Calculations on an O atom (bonded to 2 In and 2 Zn; 3.51 Å from the defect) at interstitial H (charge -1; as a hydroxyl; nearest metals In at 2.6 Å, Zn at 2.6 Å, Ga at 3.0 Å, Ga at 3.0 Å and Ga at 3.1 Å) in low-density amorphous structure of InGaZnO₄ at 5.24 grams per cubic centimetre with HSE06 on r²SCAN geometries (remark: such values missed their lab check; a learned potential made the glass; metals trap two of the electrons, and in HSE06 such forms are almost never as stable as charge +1) yield a ¹⁷O QCC (C_Q) of -1.89 MHz.

With optB88-vdW//rev-vdW-DF2, we obtain for atomic Ir adsorbed on Ir(211) (remark: the same calculation in rev-vdW-DF2 missed its lab check) a formation energy relative to the Ir bulk phase of 0.49 eV.

With ωB97X-D3(BJ), we obtain for gaseous PdH(acac)⁻ (doublet, anion of: (acetylacetonato)hydridopalladium) a Pd–H interatomic distance (central atom to ligand) of 1.607 angstrom, a minimum center–ligand bond length r(Pd–O) of 2.191 angstrom, a longest center-to-ligand Pd–O distance of 2.322 angstrom, a minimum H-Pd-O angle of 103 degrees, a widest angle at palladium between Pd–H and Pd–O bonds of 173 degrees and an angle subtended at Pd by two O atoms of 84 degrees.

Calculations on the MoOF₄···CH₃OH reactant complex on the gas-phase addition pathway to Mo(CH₃O)(OH)F₄ (total electron spin 0) with PW6B95-D3(BJ)//ωB97X-D3(BJ) (remark: not checked against measurements) yield a H(298 K) − ΣH(free reactants, 298 K) of -29.7 kJ mol⁻¹.

Calculations on an O atom (bonded to 4 In; 2.87 Å from the defect) at an O vacancy holding one H (charge +1; as H on metal; the missing O was bonded to 4 In; nearest metals In at 2.1 Å, In at 2.1 Å, In at 2.4 Å, In at 2.5 Å and In at 3.6 Å) in amorphous oxide of In and Zn in the atomic ratio 1:1 with DFT-r2SCAN (remark: not checked against measurements; a learned potential made the glass; without the cell's charged background, about 0.2 eV higher per unit of positive charge; with the core hole its sign may differ) yield an initial-state O 1s core-level shift (CLS) from the mean O binding energy in the defect-free film of -0.08 eV and a ΔE_B(O 1s, initial state) with respect to the same site in the defect-free cell of 0.17 eV.

Calculations on a Si dangling bond (backed by three Si, a centre of the Pb family) near the interface of Si₄O₅N₂/Si(001) (0.9 Å into the Si from interface 1, total charge 0, reaction: Si-H + HF → Si-F + H2) with RPBE (remark: one path at one site in one model; not checked against measurements) yield an energy at the top of the reaction barrier, taking the isolated uncharged passivated site plus HF in vacuum as zero of 2.32 eV, a ΔE of the final state (reference: passivated site alone at q = 0 and free HF) of 0.53 eV and a total-energy change from separated reactants to separated products of -0.44 eV.

With DFT-r2SCAN, we obtain for an O atom (bonded to 1 Ga and 2 Zn; 2.40 Å from the defect) at interstitial H (charge +1; as a hydroxyl; nearest metals Ga at 2.4 Å, Zn at 2.6 Å, Zn at 2.8 Å, Ga at 2.8 Å and In at 3.0 Å) in a-InGaZnO (In:Ga:Zn = 1:1:2) (remark: not checked against measurements; a learned potential made the glass; without the cell's charged background, about 0.2 eV higher per unit of positive charge; with the core hole its sign may differ) an initial-state O 1s core-level shift (CLS) from the mean O binding energy in the defect-free film of -0.45 eV and a ΔE_B(O 1s, initial state) with respect to the same site in the defect-free cell of 0.13 eV.

Calculations on F substituting for O neighboring As substituting for Ge in rutile GeO₂ (ground-state configuration in each charge state) with DFT-HSE06 (remark: not checked against measurements) yield a formation energy change ΔE_form of the defect in charge state 0 for a -1.5% hydrostatic change in cell volume of 250 meV, a formation energy change ΔE_form of the defect in charge state 0 for a +1.5% hydrostatic change in cell volume of -246 meV, a change in defect formation energy at -2% biaxial strain in the (001) plane for charge state 0 of 387 meV, a change in defect formation energy at +2% biaxial strain in the (001) plane for charge state 0 of -344 meV, a strain-induced shift in formation energy for charge state q = 0, uniaxial stress along [100], ε = -1% of 48 meV and a strain-induced shift in formation energy for charge state q = 0, uniaxial stress along [100], ε = +1% of -53 meV.

Calculations on polar o-Hf₀.₅Zr₀.₅O₂ with 6.25% of the cations replaced by Yb and 1.56% of the O sites left vacant as compensation (zero stress, one Hf₁₅Zr₁₅Yb₂O₆₃ SQS supercell, coherent switching, oxygen moving across the cation planes, Pbcm pathway) with HSE06 on r²SCAN+rVV10 geometries (remark: 4f levels left out) yield a calculated E_g (at the transition state) of 4.77 eV.

With RPBE//r²SCAN+rVV10, we obtain for the etch step *Rh + *Cl → RhCl(g) (the Rh is an adatom, and takes Cl from the terrace) on Rh(111) with 1.0×10¹⁴ Cl/cm² on its terrace (0.99 nm² surface cell) (remark: not checked against measurements; its electronic state is in doubt; r2SCAN+rVV10's magnetism here may be an artefact) a kinetic barrier of 0.20 eV and a reverse barrier from the adsorbed products of 0.30 eV.

Calculations on the band of the Si-Si stretch of SiH bonded to two Cl and Si (mixed with the motion of the slab's own bonds; symmetric Si-Cl stretch of Cl bonded to Si; one mode per cell) at the reacting site after the step SiH2Cl2(g) → SiHCl2* + H* (at two neighbouring top atoms (bare Si and bare Si)) on Si(111) covered with hydrogen except at the reacting site (cell area 1.2 nm²) with DFT-PBEsol (remark: not checked against measurements; the product may have lower forms; less sure, as it couples to atoms that were held; rough, from few k-points) yield an integrated IR absorption intensity per cell, summed over both in-plane polarisations of 1.2 km/mol.

Calculations on Al–O bond cleavage in AlF₂(H₂O)-OAl(OH)₂(H₂O) (a cluster model of Al₂O₃) by OH⁻ in aqueous solution (hydrolytic pathway, 1 M etchant, 3 added explicit waters) with ωB97M-V/C-PCM//B3LYP-D4 (remark: this method missed its lab check; the change with temperature is unreliable; the metal has fewer neighbors than in many solids, so may react far more easily than its film; the metal may hold too few waters; ωB97M-V's barriers on metals are below measured ones; forms with a further bridge, which can be much lower, were left out) yield a log10 of the pseudo-first-order Eyring rate constant per bond in s⁻¹ at 80 °C and 1 mol/L etchant of 11.5.